Calculated properties

HSE06+BSE predicts that NaMg2AlS4 in I-42m ((100) biaxial strain, ε = -2.4%) has a refractive index at 589 nm including excitonic effects of 2.252.
HSE06+BSE predicts that Si2N2O in Cmc21 (+4.5% biaxial strain in the (001) plane) has a refractive index at 589 nm including excitonic effects of 1.941. When unstrained Si2N2O (sinoite, Cmc21) is measured, the refractive index is 1.74 (at 589 nm, least principal value).
HSE06+BSE predicts that wurtzite aluminium nitride (uniaxial [0001] strain of -2%) has a refractive index at 589 nm including excitonic effects of 2.219. Experiment gives unstrained AlN (wurtzite, P63mc) a refractive index of 2.15 (300 K, infrared).
HSE06+BSE gives LiBO2 in I-42d a refractive index at 589 nm including excitonic effects of 1.715.
HSE06+BSE predicts that YAl2N3 in Cmc2_1 has a refractive index at 589 nm including excitonic effects of 2.349.
HSE06+BSE gives 10H-carborundum in P3m1 ((10-10) biaxial strain, ε = +0.5%) a refractive index at 589 nm including excitonic effects of 2.648. Measurements on unstrained SiC (β (cubic)) find a refractive index of 2.63 (at 671 nm, approximate).
HSE06+BSE gives Ruddlesden-Popper dibarium stannate ((001) biaxial strain, ε = -0.8%) a refractive index at 589 nm including excitonic effects of 2.134.
HSE06+BSE predicts that Fr2BaSrF6 in Fm-3m (+1% biaxial strain in the (111) plane) has a refractive index at 589 nm including excitonic effects of 1.563.